Calculated properties

LAK on r²SCAN geometries predicts that an O atom (bonded to 2 In, 1 Ga and 1 Zn; 2.50 Å from the defect) at an O vacancy holding two H (charge +2; as one H on metal and a hydroxyl; the missing O was bonded to 2 In, 1 Ga and 1 Zn; nearest metals Ga at 2.0 Å, In at 2.2 Å, Zn at 2.5 Å, In at 2.5 Å and Zn at 3.2 Å) in amorphous InGaZnO4 (remark: such values missed their lab check; a learned potential made the glass) has a NQCC C_Q for ¹⁷O of -2.16 MHz. r2SCAN predicts that the D022 Al3Nb(112) / 7.3 O atoms per nm² / D022 Al3Nb(112) junction (stack order bottom → top, close-packed atomic rows parallel, both electrodes aligned) (remark: this method missed its lab check; an idealized interface; it has moments that may be an artifact) has a W<sub>sep</sub>,min of 1.84 J m-2. LDA predicts that Zn and Ti co-doped wurtzite AlN (8.33% and 8.33% of cation sites, respectively) ((0001) film, ε<sub>xx</sub> = ε<sub>yy</sub> = -2%, single SQS cell (Al<sub>40</sub>Zn<sub>4</sub>Ti<sub>4</sub>N<sub>48</sub>)) (remark: not checked against measurements) has a clamped static relative permittivity perpendicular to the c axis of 8.86 and an ε<sub>33</sub>^S (static) of 11.19. PBE0-D3(BJ)//ωB97X-D3(BJ) predicts that the gas-phase dissociative ionization e⁻ + GaCl2(OPh) → GaCl(OPh)⁺ (rearranged) + Cl + 2 e⁻ (remark: not checked against measurements) has a thermochemical threshold at 0 K of 11.45 eV. rev-vdW-DF2 gives a substitutional carbon impurity on a host site 2.3 Å below the stepped (10-15) face of ruthenium (relaxed C position: off-site) a C height above the topmost atoms of the clean surface of -0.34 Å, a displacement Δr of C from its nominal lattice site of 2.34 Å, a shortest C–Ru distance of 1.97 Å, a partial charge on C from Bader analysis of -0.67 e and a largest shift in a host atom's position of 0.08 Å. optB88-vdW//r²SCAN+rVV10 gives the reaction [C5H7O2]* + Mo(NtBu)2(NMe2)2 → NMe2* + [C5H7O2]Mo(NtBu)2(NMe2)* (Mo(NtBu)2(NMe2)2 = bis(tert-butylimido)bis(dimethylamido)molybdenum) at a full inhibitor layer of acetylacetone (enol) (bound by Hacac → C5H7O2* + ½ H2; 3.3 per nm²), less one molecule per cell, on pristine Mo(110) (A = 1.54 nm² per cell) (remark: not checked against measurements; from a constrained structure, not a true saddle) an E<sub>TS</sub> relative to the separated reactants of 1.09 eV and a reaction barrier from the adsorbed state of 2.22 eV. HSE06 on r²SCAN geometries gives an O atom (neighbours Ga at 1.83 Å (which has 4 O), Ga at 1.86 Å (4 O), Ga at 1.96 Å (6 O); 3.93 Å from the defect) at an O vacancy holding one H (charge -1; as H on metal; the missing O was bonded to 4 Ga; nearest metals Ga at 1.2 Å, Ga at 1.5 Å, Ga at 3.2 Å, Ga at 3.4 Å and Ga at 3.4 Å) in amorphous Ga2O3 (remark: such values missed their lab check; a learned potential made the glass; metals trap two of the electrons, and in HSE06 such forms are almost never as stable as charge +1) a NQCC C_Q for ¹⁷O of 3.94 MHz and a quadrupolar asymmetry parameter η<sub>Q</sub> of 0.59. r²SCAN+rVV10 gives the band of the C-H stretch of CH bonded to two C (the higher in wavenumber of 2 such; one mode per cell) at the reacting site after the step O-H* + Hf(MeCp)2Me(OMe) → O-Hf(MeCp)2(OMe)* + CH4 on hydroxylated α-Al2O3(0001), with 15.3 bridging OH per nm² (1.4 nm² cell) (remark: the product may have lower forms) an average length of the stretching bonds of 1.081 Å and a longitudinal Cartesian force constant between the bonded atoms of 33.1 eV/Å². r2SCAN gives C<sub>O</sub> in rhombohedral yttrium oxide fluoride (R-3m) (remark: the spin is unsure) a no. of unpaired electrons for defect charge -2 of 0.0, a C site-projected magnetic moment inside the PAW augmentation sphere, defect charge +2 of 0.70 μ_B, a C site-projected magnetic moment inside the PAW augmentation sphere, defect charge +1 of 0.35 μ_B, a C site-projected magnetic moment inside the PAW augmentation sphere, defect charge 0 of 0.78 μ_B and a C site-projected magnetic moment inside the PAW augmentation sphere, defect charge -1 of 0.37 μ_B. rev-vdW-DF2 gives the reaction cyclo[C(CH)CCHCHCH]* → CHCCHCHCHC* on Si-terminated IrSi(011) (axes b < a < c) (remark: this method missed its lab check; a much lower path may exist) an activation barrier relative to the adsorbed reactant of 1.55 eV. HSE06-D3//r²SCAN+rVV10 predicts that MeOH adsorbed on Si(110), with one H on each top Si atom (coverage 0.80 × 10¹⁴ cm⁻², molecular state) (remark: not checked against measurements) has an electronic adsorption energy ΔE<sub>ads</sub>, exothermic negative of -0.21 eV. ωB97X-D3(BJ) predicts that gaseous Ga(OMe)3⁺ (doublet, rearranged, cation of: trimethoxogallium) has a minimum Ga-O distance of 1.724 Å. PBE0-D3(BJ) predicts that gaseous Ti(nPr)Cl3 has a Ti-C bond length (central atom to ligand) of 2.019 Å, a Ti-Cl bond length (central atom to ligand) of 2.183 Å, a q<sub>IAO</sub> of the central Ti of 1.24 e and a q<sub>Bader</sub>(Ti), central atom of 2.00 e. r²SCAN on r²SCAN+rVV10 geometries gives a Pca2_1 ZrO<sub>2</sub> (011) slab in vacuum (5 cation layers) (bulk polarization along c, pristine surfaces) (remark: not checked against measurements; it may have no barrier to the lower form; only metastable) a vacuum level offset ΔE<sub>vac</sub> (positive polar face minus negative polar face) of -1.32 eV. PBEsol gives B substituting for Si at the coincidence interface of tetragonal MoSi2(110) with Ti-terminated TiN(111) (one solute atom per 0.71 nm², matched at 4:9 surface cells, rotated by 0.1°, TiN strained by 0.9% and 0.6%) (remark: not checked against measurements; an idealized interface, with no sites tried inside the TiN) a solute binding energy at the most stable site relative to a substitutional site in bulk MoSi<sub>2</sub>, negative if bound of -0.82 eV. HSE06 ΔSCF on r²SCAN+rVV10 geometries gives a C atom (in C2H5; bonded to 3 H and C) of reacted C2H4 (turned into C2H5 (with H from the slab, on Si)) on Si<sub>0.5</sub>Ge<sub>0.5</sub>(100)-(2×1) slab whose dimer atoms each carry one H (adsorbed at an areal density of 0.82/nm²) (remark: one random arrangement of the alloy; other products may be lower) a C 1s core-electron binding energy (CEBE) from the adsorbate-free substrate's vacuum level on a scale anchored to one measured line of 289.41 eV. r²SCAN with spin–orbit coupling predicts that Hf2InC MAX phase (P63/mmc) (r2SCAN structure) has a Sharvin conductance per unit area through the (0001) plane of 0.136 ×10¹⁵ S/m², a Sharvin conductance per unit area through the (10-10) plane of 0.439 ×10¹⁵ S/m², a Sharvin conductance per unit area through the (11-20) plane of 0.417 ×10¹⁵ S/m² and a Sharvin conductance per unit area through the (10-11) plane of 0.434 ×10¹⁵ S/m². LDA + Kubo-Greenwood on PBEsol geometries predicts that antisite mixing between the sublattices of tetragonal titanium monoaluminide (P4/mmm) (long-range order parameter S = 0.90, with 1 fully ordered and 0 fully disordered, static lattice, directionally averaged) (remark: not checked against measurements) has a ρ<sub>0</sub> of 78.7 μΩ cm. PW6B95-D3(BJ)//ωB97X-D3(BJ) predicts that the gas-phase ligand exchange ScCl3 + AlI3 → ScCl2I + AlClI2 (remark: not checked against measurements) has a ΔH<sub>r</sub>(T = 298 K) of 2.2 kJ/mol. RPBE on r²SCAN+rVV10 geometries predicts that one Ru atom on unsupported monolayer h-BN with a four-atom pore (one B and its three neighbours missing) (remark: the same calculation in r2SCAN+rVV10 missed its lab check) has a binding energy at the global-minimum site with respect to the free atom, positive if bound of 3.34 eV and an energy change from an adatom on the pristine sheet to the most stable site of -3.00 eV. r2SCAN predicts that an In atom (with a share of the trapped electrons; neighbours O at 2.19, 2.24, 2.25 and 2.55 Å; nearest metal Ga at 2.64 Å; 3.01 Å from the defect) at interstitial H (charge -1; as a hydroxyl; nearest metals Ga at 2.5 Å, In at 2.5 Å, Ga at 2.5 Å, Ga at 2.8 Å and In at 2.9 Å) in amorphous In-Ga oxide (In:Ga = 1:5) (remark: a learned potential made the glass; metals trap two of the electrons, and in HSE06 such forms are almost never as stable as charge +1) has a change in s-orbital occupation in the atomic sphere relative to the same atom in the defect-free structure of 0.28. HSE06 gives free-standing 2H-MoTe<sub>2</sub> monolayer with an adsorbed Hf atom (remark: the same atoms are lower as another defect; such sites, shapes and spins missed their lab check) a total magnetic moment (spin only) in charge state +2 of 2 μ_B, a Hf–Te bond length to the nearest neighbor (q = +2) of 2.75 Å, a height of hafnium above the surface atomic plane of the 2D layer (charge state +2) of 1.72 Å, an atomic charge of Hf by Bader partitioning, total charge +2 of 1.26 e, a total magnetic moment (spin only) in charge state +1 of 3 μ_B and a Hf–Te bond length to the nearest neighbor (q = +1) of 2.83 Å. ωB97M-V//r²SCAN+rVV10 predicts that the reaction Hf* + F* + SiBr4(g) → HfBr* + SiFBr3(g) at a top Hf atom (originally bonded to 5 F and 1 O) on a-HfO<sub>2</sub> with 6.7 F/nm² (surface area of 1.19 nm² per cell) (remark: not checked against measurements; one patch of a glass that a learned potential made; the surface is metastable, as it has a lower form) has a reaction energy for uptake of the ligand of -0.43 eV. LDA on r²SCAN+rVV10 geometries gives a tetragonal P4mm PbTiO<sub>3</sub>(001) ferroelectric capacitor with Pd(001) electrodes under short-circuit boundary conditions (17 cation planes thick, ending in TiO2, fcc Pd strained to fit the film, abrupt single-domain model) (remark: the same calculation in HSE06 missed its lab check; carriers spilled into the film in r2SCAN+rVV10, so barriers and fields reflect a pinned band edge, not the interface) an electron SBH at the interface on the tail side of the polarization vector of 0.81 eV, an electron Schottky barrier height with polarization pointing toward the interface of -0.16 eV, a hole injection barrier at the electrode from which the polarization points away of 0.78 eV and a p-type Schottky barrier with polarisation pointing towards the interface of 1.76 eV. ωB97M-V/C-PCM//B3LYP-D4 gives the hydrolytic scission of the Si–N linkage of Si(OH)<sub>3</sub>-NHSiH<sub>3</sub>, a molecular model of silicon nitride, facilitated by F⁻ in aqueous medium (explicit solvation by 3 extra waters, 1 molar etchant, direct channel, not via an adduct) (remark: this method missed its lab check; ωB97M-V's Si-N barriers are far below those from measured etch rates) an effective activation Gibbs energy at 25 °C (maximum rise above the lowest preceding minimum, reactants included) of 76.5 kJ/mol and a log10 of the reaction rate per bond in 1/s from the Eyring equation at 25 °C with 1 M etchant of -0.6. ωB97M-V//ωB97X-D3(BJ) gives gaseous CH3SSCH2 (remark: not checked against measurements) an AEA of 1.46 eV. r²SCAN on r²SCAN+rVV10 geometries gives the adsorbed product of the step HfCl4 → HfCl3* + Cl* on clean rutile-TiO<sub>2</sub>(110) slab (adsorbed at an areal density of 0.87/nm²) (remark: the product may have lower forms) an adsorbate-induced VL shift vs. the surface before adsorption of 0.47 eV. ωB97X-D3(BJ) predicts that the product complex of the gas-phase silylation Pt(MeCp)(CH3)3 + SiH4 → Pt(SiH3)(CH3)3 + MeCpH (singlet; MeCpH: 1-methylcyclopentadiene) has a Pt-C internuclear distance for the bond broken in going from reactants to products of 2.30 Å, a Mayer bond order of the Pt–C bond broken in the reaction of 0.77, a H-Si internuclear distance for the bond broken in going from reactants to products of 4.46 Å, a Mayer bond order of the H–Si bond broken in the reaction of 0.00, a Pt–Si distance (bond formed in the reaction) of 2.31 Å and a bond order (Mayer) of the Pt–Si bond formed on going from reactants to products of 0.80. PBEsol ΔSCF on HSE06 geometries gives an O atom (bonded to 2 Si at 1.62 to 1.63 Å with an angle of 131°; 5.9 Å into the amorphous SiO2 from the interface) in a stack of SiO<sub>2</sub>-covered Si(110) (remark: atoms' shifts narrowly missed their lab check; one small model of the interface) an O 1s binding energy shift relative to the average inside the amorphous SiO<sub>2</sub> of 0.07 eV, an O 1s binding-energy shift in the initial-state approximation, referenced to the mean line inside the amorphous SiO<sub>2</sub> layer of 0.05 eV and a final-state contribution to the O 1s core-level shift relative to the mean line inside the amorphous SiO<sub>2</sub> of 0.02 eV. r²SCAN+rVV10 gives a top Cr atom (originally bonded to 5 O) carrying 1 SCH3 (the surface has 1 H on its O atoms) on bare Cr2O3(01-12) (1.32 nm² cell) an atoms-in-molecules (AIM) Bader charge of Cr of 1.76 e, a total Bader charge on the ligands of -0.50 e, an outward displacement of the Cr atom of 0.17 Å, a bond length from the Cr atom to its nearest bonded surface atom of 1.91 Å and a CN of Cr to the surface (remaining bonds, excluding ligands) of 5. PBEsol on rescaled r²SCAN geometries gives a freestanding [111]-oriented nanowire, 0.8 nm in diameter, of cubic metallic rhodium (Fm-3m) (24-atom repeat unit) an electronic density of states at the Fermi energy, N(E<sub>F</sub>) of 1.75 states/(eV atom). RPBE on rescaled rev-vdW-DF2 geometries gives P(ads) on the Cu (110) facet (1.8 × 10¹⁴ P atoms/cm², lowest-energy position) (remark: the same calculation in rev-vdW-DF2 missed its lab check on pure metals) an E<sub>ads</sub>(P) vs. PH<sub>3</sub>(g) − 3/2 H<sub>2</sub>(g) (exothermic if < 0) of -0.81 eV.